DFT results

## PdTl2 (110) surface (space group I4/mcm), sites: 1
RPA, on RPBE's structures results
remark: relaxed again to a volume 9% larger than its try's
ΔE_C* (RPA): 3.90 eV

## YIr3B2 (11-21) surface (space group P6/mmm), sites: 1
RPA, on RPBE's structures results
ΔE_C* (RPA): 1.18 eV
ΔE_O* (RPA): -1.35 eV
ΔΔE_ads(C − O) at the RPA level: 2.53 eV